| crystal | space group | method | result |
|---|---|---|---|
| half-Heusler ThRhSb | - | HSE06 | theoretical E_gap 1.19 eV |
| Na2CaMg | P4mm, no. 99 | r2SCAN | mean atomic volume 34.4 Å^3/atom |